Calculated properties

Task: estimate the hybrid DFT (HSE06) result for the O-O pair (O$_{N}$–O$_{N}$) in aluminium nitride (AlN) (spin-1/2 center with charge +1, near-Cs symmetry) (remark: this charge is never the stable one).
Answer: net spin on all the Al atoms 0.58 electrons, net spin on all the N atoms 0.23 electrons and net spin on all the O atoms 0.19 electrons

Q: What does RPBE give for Ni-segregated Rh(111)/wz-AlN(000-1) coincidence interface, N-terminated (Γ = 1/0.75 atoms/nm², 4:3 interface supercell, twisted by 30°, AlN lattice strained -0.1% and -0.1%) (remark: the same calculation in r2SCAN missed its lab check; an idealized interface, with no sites tried inside the AlN)?
A: The Rice-Wang change in the work of separation per solute atom (negative if embrittling) (solute on the Rh fracture surface) is 0.24 eV.

Q: What does PBE0-D3(BJ)//ωB97X-D3(BJ) give for the reactant complex of the gas-phase ligand exchange MoBr4 + SiH2I2 → MoBr3I + SiH2BrI (triplet) (remark: not checked against measurements)?
A: The enthalpy at 298 K relative to the separated reactants is -19.5 kJ/mol.

Q: What does rev-vdW-DF2 give for the reaction CHCHCH* → C2H2* + CH* on Al-terminated NiAl(100) (remark: this method missed its lab check; a much lower path may exist)?
A: The activation barrier from the adsorbed reactant is 2.06 eV.

Task: estimate the transition-state theory with Eckart tunneling on ωB97M-V//ωB97X-D3(BJ) result for the protolytic elimination of HCl from Mo(OH)$_3$Cl$_2$ + H$_2$O to form Mo(OH)$_4$Cl in the gas phase (remark: this method missed its lab check on rates).
Answer: log10 of the reaction probability per collision (100 °C, high-pressure limit) -7.4, log10 of the reaction probability per collision (200 °C, high-pressure limit) -6.9, log10 of the reaction probability per collision (300 °C, high-pressure limit) -6.5 and log10 of the reaction probability per collision (400 °C, high-pressure limit) -6.2

Q: What does RPBE on r²SCAN+rVV10 geometries give for a short-circuited metal/insulator/metal stack of monoclinic P21/c ZrO$_2$(001) with Ta-terminated TaN(111) contacts on both sides (8 cation planes thick, clamped to the polar phase's lattice, twofold axis a along the polar phase's long axis, rock-salt TaN strained to fit the film, abrupt single-domain model) (remark: the same calculation in HSE06 missed its lab check; a band edge may be pinned at the Fermi level)?
A: The electron barrier (mean of both interfaces) is 0.27 eV and the hole barrier (mean of both interfaces) is 3.50 eV.

Q: What does hybrid DFT (HSE06) give for an interstitial N atom in ordered Ga$_{0.25}$Al$_{0.75}$P (P-43m, no. 215) (ordered alloy) (remark: a lower state may be missing; this method missed its lab check on levels)?
A: The zero phonon line (hole capture at charge -1) is 1.49 eV, the relaxation energy (hole capture at charge -1) is 0.58 eV, the mean phonon energy (hole capture at charge -1) is 54 meV, the lower bound on the Huang Rhys factor (hole capture at charge -1) is 10.7, the classical barrier to nonradiative capture (hole capture at charge -1) is 0.36 eV and the emission peak if radiative (hole capture at charge -1) is 0.91 eV.

Q: What does hybrid DFT (HSE06) give for the C-Si pair (C$_{O}$–Si$_{Hf}$) in monoclinic hafnium(IV) oxide (P2$_1$/c, no. 14) (charge -1, spin 1/2, on the O site with 4 Hf at a mean 2.20 Å, about C1 symmetry, nucleus: C with 1 Si at 1.85 Å and 3 Hf at 2.33 to 2.51 Å, part of the defect and with the most spin) (remark: this charge is never the stable one)?
A: The principal ¹³C hyperfine value (smallest in size) is -11.2 MHz, the principal ¹³C hyperfine value (middle in size) is -13.3 MHz, the principal ¹³C hyperfine value (largest in size) is 167 MHz and the core-polarization part of the isotropic ¹³C hyperfine coupling is -68.9 MHz.

Q: What does LAK ΔSCF on r²SCAN geometries give for an O atom (neighbours Zn at 1.89 Å (which has 5 O), Zn at 1.98 Å (2 O), Zn at 2.01 Å (5 O), In at 2.16 Å (6 O); 3.8 Å from the defect) at an O vacancy holding one H (charge -1; as H on metal; the missing O was bonded to 5 Zn; nearest metals Zn at 1.8 Å, Zn at 1.9 Å, Zn at 2.1 Å, Zn at 2.2 Å and Zn at 2.3 Å) in amorphous In-Zn oxide (In:Zn = 1:2) (remark: not checked against measurements; a learned potential made the glass; it may ionize in a larger cell; metals trap two of the electrons, and in HSE06 such forms are almost never as stable as charge +1; without the cell's charged background, about 0.2 eV higher per unit of positive charge)?
A: The core-level O 1s binding-energy shift (relative to its element's mean in the defect-free film) is -0.43 eV.

Q: What does DFT (r2SCAN) give for hexagonal SiC (4H, P6₃mc) with 3.0×10²¹ Be atoms/cm³ occupying 6.25% of the Si positions (periodically repeated neutral dopants, h site coordinated by 4 C, r2SCAN lattice constants of the pristine host, site symmetry 3m, no SOC) (remark: not checked against measurements; another form is close in energy, and other methods may prefer it; its carriers are neither clearly free nor bound)?
A: The magnetic moment per dopant is 0.46 μB, the magnetic moment on Be is 0.03 μB and the magnetic moment on Be's neighbors is 0.24 μB.

Q: What does hybrid DFT (HSE06) give for a complex of a Ga atom occupying a Si lattice site and a vanadium atom occupying a Si lattice site in 4H-carborundum (P6$_3$mc, no. 186) (on a hexagonal Si lattice site and a quasi-cubic Si lattice site, respectively, total spin moment 1 μB in the -1 charge state and 2 μB in the -2 charge state) (remark: the pair isn't bound at some charges)?
A: The mass-weighted displacement ΔQ between the charge states (-1/-2) is 0.66 amu^½ Å and the largest displacement of an atom between the charge states (-1/-2) is 0.07 Å.

Q: What does TASK give for interstitial H near the interface of SiO$_2$ on the polar faces of Al$_{0.25}$Ga$_{0.75}$N (amorphous SiO$_2$ on Al$_{0.25}$Ga$_{0.75}$N(0001) (metal polarity), interface 1, 1.0 Å into the SiO$_2$, with 1 O bond(s) at charge +1 and 1 Ga bond(s) at charge -1) (remark: one site in one model; the same calculation in HSE06 missed its lab check)?
A: The transition level above valence band of Al0.25Ga0.75N (+1/-1) is 2.19 eV.